Au$_{4}$PdCa$_{5}$ [P4/mmm] was studied in r²SCAN, where its ħω_p equals 5.96 eV, its rms band velocity at the Fermi level equals 7.43 ×10⁵ m/s, its electrical resistivity times electron MFP equals 11.5 ×10⁻¹⁶ Ω m², its smallest principal plasma frequency equals 5.92 eV, its largest principal value of ω$_{p}$ equals 5.98 eV and its product of resistivity and electron mean free path along the most favourable axis equals 11.0 ×10⁻¹⁶ Ω m². La8RhIn3 [P63mc] was studied in r²SCAN, where its ħω_p equals 1.09 eV, its rms band velocity at the Fermi level equals 1.97 ×10⁵ m/s, its electrical resistivity times electron MFP equals 87.9 ×10⁻¹⁶ Ω m², its smallest principal plasma frequency equals 1.00 eV, its largest principal value of ω$_{p}$ equals 1.26 eV and its product of resistivity and electron mean free path along the most favourable axis equals 68.2 ×10⁻¹⁶ Ω m². Ba2UNbO6 [C2/m] was studied in r²SCAN+U, where its ħω_p equals 1.86 eV, its rms band velocity at the Fermi level equals 2.83 ×10⁵ m/s, its electrical resistivity times electron MFP equals 41.9 ×10⁻¹⁶ Ω m², its smallest principal plasma frequency equals 1.27 eV, its largest principal value of ω$_{p}$ equals 2.13 eV and its product of resistivity and electron mean free path along the most favourable axis equals 31.4 ×10⁻¹⁶ Ω m². InRh$_{4}$Y$_{3}$ [R$\bar{3}$m] was studied in r²SCAN, where its ħω_p equals 3.69 eV, its rms band velocity at the Fermi level equals 5.10 ×10⁵ m/s and its electrical resistivity times electron MFP equals 20.3 ×10⁻¹⁶ Ω m².